Simulation summary

diamond cubic silicon, aluminum-oxygen pair ($\mathrm{Al_{Si}}$–$\mathrm{O_{i}}$), charge 0, spin 1/2, about Cs symmetry, nucleus: Si with 3 Si at 2.32 to 2.35 Å and 1 Al at 2.39 Å, 4.17 Å from the atom with the most spin, mean of 2 alike; PBEsol on HSE06 geometries (remark: this charge is never the stable one; probably depends on the cell's size; sensitive to the k-mesh); net spin on the atom (in its Voronoi cell) 0.021 electrons